Computed values

monoclinic Ta12WO33(40-3) (C2, no. 5)
functional: r2SCAN+rVV10
remark: may be polar
surface energy: 1.52 J/m²

tetragonal Y7In3N2 (I4/mmm, no. 139)
functional: DFT-r2SCAN
bulk modulus: 77 GPa

Cs3Mn3V4O16 (P-1), temperature: 300
functional: Boltzmann equation in the hybrid HSE06
mean width of the phonons, as a share of their frequency, at 300 K by the Boltzmann equation in HSE06: 4.35 %
share of the lattice thermal conductivity that is tunnelling between modes at 300 K by the Boltzmann equation in HSE06: 35.73 %

orthorhombic CuPtSbS3 (P2_12_12_1, no. 19)
functional: DFT-r2SCAN
lattice thermal conductivity in its best direction at 300 K by the Boltzmann equation in r2SCAN: 3.93 W/(m K)

tetragonal Ag4SbSe5(001) (I4/m, no. 87)
functional: DFT-r2SCAN
surface energy: 0.29 J/m²

ZrSnO3 (R-3), start: r²SCAN, carriers: holes
functional: G0W0@r2SCAN, with spin-orbit coupling where it matters, at 300 K
density-of-states mass of the holes by G0W0: 0.55 mₑ

Ca3SnTe4 (R-3m), gap: HSE06, wavelength: 248, period: 100, width: 30, height: 150
functional: an index that was given by hand
remark: with an index that was given by hand
wire-grid extinction ratio at 248 nm: 39.2 dB
wire-grid transmittance at 248 nm: 43 %
film's refractive index n at 248 nm: 2.55
film's extinction coefficient k at 248 nm: 1.87

trigonal BiGeSbO6 (P312, no. 149)
functional: DFT-r2SCAN
magnetic moment: 0.00 μB per atom

LaAuSb2 (P4/nmm)
functional: DFT-r2SCAN
shear modulus: 29 GPa
Young's modulus: 77 GPa

tetragonal PtCuGa4 (P4/mmm, no. 123)
functional: DFT-PBEsol
bulk modulus: 107 GPa

Heusler AgAuZn2
functional: Eliashberg theory (on r2SCAN's linear response, with PBEsol's spin-orbit correction)
Sommerfeld coefficient γ in r2SCAN, with any correction for spin-orbit coupling: 3.23 mJ/(mol K²)
superconducting temperature by anisotropic Eliashberg theory in r2SCAN, with any correction for spin-orbit coupling: 0.5 K
electron-phonon coupling λ in r2SCAN, with any correction for spin-orbit coupling: 0.47
superconducting temperature by isotropic Eliashberg theory in r2SCAN, with any correction for spin-orbit coupling: 0.4 K
London penetration depth without defects in r2SCAN, with any correction for spin-orbit coupling: 26 nm
coherence length without defects in r2SCAN, with any correction for spin-orbit coupling: 3206 nm

ScNbGaC (P-6m2)
functional: r2SCAN, quasi-harmonic to first order
mean linear thermal expansion at 300 K by r2SCAN: 7.1 10⁻⁶/K
mean linear thermal expansion from 300 to 1000 K by r2SCAN: 7.93 10⁻⁶/K
mean Grüneisen parameter at 300 K by r2SCAN: 1.30
thermal pressure coefficient at 300 K by r2SCAN: 2.92 MPa/K